Crystal & Functional & Remark & Result \\
\hline
amorphous Y0.9La0.1O1.5 on GaN & r2SCAN with hybrid band edges & a learned potential made the glass; this method failed a lab check: barrier for electrons & conduction-edge offset (insulator relative to the semiconductor) 1.409 eV \\
monoclinic Ga₂O₃(100) on cubic BaZrO₃(100) & r2SCAN+rVV10 with HSE06 band edges & - & VBO (film − the substrate) -0.27 eV; CBO (film − the substrate) -0.79 eV \\
α-FeSi₂/Si(100), with segregated P & r2SCAN with HSE06 band edges & this method failed its lab check & ΦBn 0.52 eV; ΦBp 0.60 eV \\
monolayer BiOI on CuZn(110) & r2SCAN+rVV10 with HSE06 band edges & this method failed a lab check: a barrier's change between two contacts, against spectra & ΦBp 2.367 eV \\
NbSi₂/CdSe(0001̄) & r2SCAN with HSE06 band edges & this method failed a lab check: a barrier's change between two contacts on one III–V crystal; this method failed a lab check: a barrier's change between two nitrides or other such compounds on Si or Ge & ΦBn -0.07 eV; ΦBp 1.48 eV \\
P63mc InN(11-20) on Pm-3m SrZrO3(100) & r2SCAN+rVV10 with HSE06 band edges & - & VBO (film − the substrate) 1.16 eV; CBO (film − the substrate) -3.01 eV \\
hexagonal BaAgSb(101̄0) on a half-Heusler YPtSb(100) substrate & r2SCAN+rVV10 & - & work of separation W_sep 1.26 J/m2; d_min (film–substrate) 2.73 Å; interface dipole -0.27 eV \\
B2 TiRe(100)/rhombohedral LaCuO₂(011̄2) & r2SCAN+rVV10 with HSE06 band edges & this method failed a lab check: a barrier's change between two metals on one substrate & ΦBn 1.63 eV; ΦBp 2.19 eV \\
rock-salt MgO(100) on a hexagonal Ti(101̄0) substrate & r2SCAN+rVV10 & an idealized interface; this method failed its lab check & frozen-ion inverse interfacial capacitance -0.7 m²/F; clamped-ion EOT penalty -0.2 Å \\
orthorhombic Sr₂Ge(001) on tetragonal AlGaAs₂(001) [zincblende (100)] & r2SCAN+rVV10 with HSE06 band edges & - & VBO (film − the substrate) 0.23 eV; CBO (film − the substrate) -0.74 eV \\
P63/mmc MnSb(10-10) on P63/mmc SrCuAs(10-12) & r2SCAN+rVV10 & - & d_min (film–substrate) 2.59 Å; interface dipole 1.40 eV \\
L21 Co₂FeAl(111) on a tetragonal Nb₄O₅(101) substrate & r2SCAN+rVV10 & - & work of separation W_sep 3.03 J/m2; d_min (film–substrate) 1.92 Å; Φ(film) − Φ(substrate) 0.70 eV \\
amorphous Ga0.8Tm0.2O1.5 on GaN & r2SCAN with hybrid band edges & a learned potential made the glass; this method failed a lab check: barrier for electrons; 4f levels left out & conduction-edge offset (insulator relative to the semiconductor) 0.668 eV \\
junction between PbZr₀.₂₅Hf₀.₇₅O₃ and SrSnO₃ (substrate: PbZr₀.₂₅Hf₀.₇₅O₃(001)) & a dielectric-dependent hybrid + SOC & this method failed a lab check: barrier for electrons & CBO (second layer − the first layer) -0.898 eV \\
TiB on 3C-SiC(110) & r²SCAN & - & specific interfacial energy 0.97 J/m2 \\
cubic Ba₃SnO(100) on a tetragonal ZnSnAs₂(100) substrate & r2SCAN+rVV10 & - & d_min (film–substrate) 3.14 Å; interface dipole -2.25 eV \\